DFT results

Task: estimate the DD-PBE0 on HSE06 geometries result for the V_B–Si_B complex in h-BN (at the measured lattice, charge -3, spin 1/2, about C1 symmetry, nucleus: N with 2 B at 1.43 Å and 1 Si at 1.80 Å, 1.8 Å from the atom with the most spin).
Answer: ¹⁴N Fermi contact hyperfine constant 21.8 MHz, ¹⁴N anisotropic hyperfine constant b (A∥ = a + 2b) 2.46 MHz, C_Q(¹⁴N) -0.68 MHz and spin density integrated over the atom's Voronoi cell 0.050 electrons

Task: estimate the PBEsol on HSE06 geometries result for the V_Al–Si_Al complex in Al1 N1 (charge -1, spin 1/2, about C1 symmetry, nucleus: N with 3 Al at 1.87 to 1.88 Å, with the most spin).
Answer: ¹⁴N Fermi contact hyperfine constant 18.8 MHz, ¹⁴N anisotropic hyperfine constant b (A∥ = a + 2b) 27.5 MHz, C_Q(¹⁴N) 3.84 MHz and spin density integrated over the atom's Voronoi cell 0.613 electrons

Q: What does r²SCAN on HSE06 geometries give for the F_i–Be_Ga complex in Ga1 N1 (charge -1, spin 1/2, about Cs symmetry, nucleus: N with 4 Ga at 1.92 to 1.97 Å, 2.64 Å from the atom with the most spin) (remark: in a test radical the isotropic part was over 25% off the all-electron value)?
A: The ¹⁴N Fermi contact hyperfine constant is 19.2 MHz and the ¹⁴N anisotropic hyperfine constant b (A∥ = a + 2b) is 4.34 MHz.